## silicon (Si) (Fd-3m), hafnium interstitial at the Lomer edge dislocation, Burgers vector 1/2⟨110⟩, line along ⟨110⟩, glide plane (001), core structure: 5/7 ring, one defect per 15.4 Å of line
HSE06 on r2SCAN geometries results
remark: not checked against measurements; the crystal between the cell's cores is strongly sheared
stable q (core site, E_F − E_V = E_g/2): 0.00 e
equilibrium charge state q in the bulk for E_F = E_VBM + E_g/2: 1 e
core-site defect level (+1/0) above bulk E_v: 0.33 eV
charge transition level ε(+3/+2) in the bulk, relative to the VBM: 0.07 eV
charge transition level ε(+2/+1) in the bulk, relative to the VBM: 0.25 eV
charge transition level ε(+1/0) in the bulk, relative to the VBM: 0.95 eV